First-principles data

Q: What does r²SCAN give for Al5BO (C2, no. 5)?
A: The near-Fermi-level density of states (DOS, window half-width ≈ 0.4 eV) is 0.091 states/eV per atom and the E_mix (ref. B6O and Al6O, both R-3m) is 106.4 meV/atom.

Q: What does LDA give for a substitutional Mn impurity at the Ni site in CoPdNi (P3m1, no. 156) (25% Mn doping)?
A: The near-Fermi-level density of states (DOS, window half-width ≈ 0.4 eV) is 1.160 states/eV per atom, the spin polarization near the Fermi level is -48.11 %, the M_tot per cell is 13.43 Bohr magnetons and the maximum local spin moment is 3.110 Bohr magnetons.

Q: What does PBE give for a substitutional P impurity at the C site in TaSiC2 (P-4m2, no. 115) (1-in-16 replacement)?
A: The near-Fermi-level density of states (DOS, window half-width ≈ 0.4 eV) is 0.452 states/eV per atom.

Task: estimate the PBEsol result for a neutral Cu vacancy in CuAl7 (P2/m, no. 10) (32-atom simulation cell).
Answer: near-Fermi-level density of states (DOS, window half-width ≈ 0.4 eV) 0.387 states/eV per atom

Task: estimate the PBEsol result for a neutral Hf vacancy (site 2 of 4) in Hf4ZrCN4 (Cm, no. 8) (30-atom simulation cell).
Answer: near-Fermi-level density of states (DOS, window half-width ≈ 0.4 eV) 0.237 states/eV per atom

Task: estimate the PBE result for WC-type niobium mononitride (remark: doubtful).
Answer: near-Fermi-level density of states (DOS, window half-width ≈ 0.4 eV) 0.132 states/eV per atom

Q: What does r²SCAN give for a substitutional Sn impurity at the Si site (site 3 of 6) in Si6CGe5 (Cm, no. 8) (1-in-18 replacement)?
A: The near-Fermi-level density of states (DOS, window half-width ≈ 0.4 eV) is 0.079 states/eV per atom.

Task: estimate the SCAN result for W4GeSi7 (Amm2).
Answer: near-Fermi-level density of states (DOS, window half-width ≈ 0.4 eV) 0.104 states/eV per atom

Task: estimate the PBE result for FeB-type titanium monoboride.
Answer: near-Fermi-level density of states (DOS, window half-width ≈ 0.4 eV) 0.542 states/eV per atom

Q: What does PBE give for ZnSiAs2 (zinc silicon arsenide) (R3m, no. 160)?
A: The near-Fermi-level density of states (DOS, window half-width ≈ 0.4 eV) is 0.174 states/eV per atom.

Q: What does PBEsol give for a substitutional Mo impurity at the Ti site in G-phase Ti6Ni16Ge7 (1-in-6 replacement)?
A: The near-Fermi-level density of states (DOS, window half-width ≈ 0.4 eV) is 0.743 states/eV per atom.

Q: What does rVV10 give for a neutral H interstitial in W2C (P-31m) (27-atom cell)?
A: The near-Fermi-level density of states (DOS, window half-width ≈ 0.4 eV) is 0.544 states/eV per atom.

Task: estimate the PBEsol result for a substitutional Ta impurity at the W site in TiWCu4 (F-43m, no. 216) (25% Ta doping).
Answer: near-Fermi-level density of states (DOS, window half-width ≈ 0.4 eV) 1.126 states/eV per atom, spin polarization near the Fermi level -7.30 %, M_tot per cell 7.203 Bohr magnetons and maximum local spin moment 0.596 Bohr magnetons

Task: estimate the PBE result for La6In2CO (P4/mmm, no. 123).
Answer: near-Fermi-level density of states (DOS, window half-width ≈ 0.4 eV) 0.672 states/eV per atom

Task: estimate the PBE+D3 result for MgHg2N2 (P-3m1, no. 164).
Answer: near-Fermi-level density of states (DOS, window half-width ≈ 0.4 eV) 0.482 states/eV per atom

Q: What does WC give for a substitutional Ta impurity at the W site in tetragonal tungsten disilicide (-3.6% biaxial strain in the (001) plane, 1/9 doping)?
A: The near-Fermi-level density of states (DOS, window half-width ≈ 0.4 eV) is 0.183 states/eV per atom.

Task: estimate the PBEsol result for a substitutional Ti impurity at the Ta site in TaIrCo2 (P4/mmm, no. 123) (25% Ti doping).
Answer: near-Fermi-level density of states (DOS, window half-width ≈ 0.4 eV) 0.887 states/eV per atom

Task: estimate the LDA result for CoAg (P4/mmm, no. 123).
Answer: near-Fermi-level density of states (DOS, window half-width ≈ 0.4 eV) 1.288 states/eV per atom, spin polarization near the Fermi level -76.55 % and maximum local spin moment 1.669 Bohr magnetons

Q: What does r²SCAN give for Pt2Si3 (P6_3/mmc, no. 194)?
A: The near-Fermi-level density of states (DOS, window half-width ≈ 0.4 eV) is 0.248 states/eV per atom.

Task: estimate the LDA result for a substitutional S impurity at the N site in rock-salt zirconium mononitride (Fm-3m, no. 225) (1-in-16 replacement).
Answer: near-Fermi-level density of states (DOS, window half-width ≈ 0.4 eV) 0.325 states/eV per atom

Q: What does rSCAN give for a substitutional Bi impurity at the Te site (site 3 of 8) in TiMo3Te8 (Pm, no. 6) (6.25% Bi doping)?
A: The near-Fermi-level density of states (DOS, window half-width ≈ 0.4 eV) is 0.472 states/eV per atom.

Q: What does PBEsol give for a neutral O interstitial in Au (gold) (27-atom simulation cell)?
A: The near-Fermi-level density of states (DOS, window half-width ≈ 0.4 eV) is 0.265 states/eV per atom.

Task: estimate the PBE result for In2Ga2AsSb3 (R3m).
Answer: near-Fermi-level density of states (DOS, window half-width ≈ 0.4 eV) 0.096 states/eV per atom

Task: estimate the rev-vdW-DF2 result for a substitutional Ga impurity at the Mo site in TaMoO4 (P-6m2, no. 187) (1-in-4 replacement) (remark: doubtful).
Answer: near-Fermi-level density of states (DOS, window half-width ≈ 0.4 eV) 0.481 states/eV per atom

Task: estimate the r²SCAN result for Zr2Mo2S7Br (Cm, no. 8) (widely separated impurity pair) (remark: doubtful).
Answer: near-Fermi-level density of states (DOS, window half-width ≈ 0.4 eV) 0.351 states/eV per atom

Task: estimate the PBEsol result for a neutral O interstitial in B2 CoAl (Pm-3m) (32-atom cell).
Answer: near-Fermi-level density of states (DOS, window half-width ≈ 0.4 eV) 0.446 states/eV per atom

Task: estimate the PBEsol result for Mo substituting for Hf in HfZrCN (R3m) (1 in 7).
Answer: near-Fermi-level density of states (DOS, window half-width ≈ 0.4 eV) 0.230 states/eV per atom

Task: estimate the PBEsol result for a neutral C vacancy (site 1 of 2) in Hf7ZrC4N4 (Fmm2) (32-atom cell).
Answer: near-Fermi-level density of states (DOS, window half-width ≈ 0.4 eV) 0.251 states/eV per atom

Q: What does PBE give for Hf3Zr3O2 (P321)?
A: The near-Fermi-level density of states (DOS, window half-width ≈ 0.4 eV) is 0.607 states/eV per atom.

Q: What does PBEsol give for a neutral O interstitial in In2Ga4P3Sb3 (Pmm2, no. 25) (24-atom simulation cell)?
A: The near-Fermi-level density of states (DOS, window half-width ≈ 0.4 eV) is 0.051 states/eV per atom.

Task: estimate the r²SCAN result for a substitutional Ge impurity at the Bi site in Ca3TiCBi2 (P-6m2, no. 187) (1-in-8 replacement).
Answer: near-Fermi-level density of states (DOS, window half-width ≈ 0.4 eV) 0.568 states/eV per atom

Q: What does PBE give for a substitutional C impurity at the N site (next to 3 Nb and 3 Ta) in Ta2Nb3N5 (P-6m2, no. 187) (20% C doping)?
A: The near-Fermi-level density of states (DOS, window half-width ≈ 0.4 eV) is 0.290 states/eV per atom.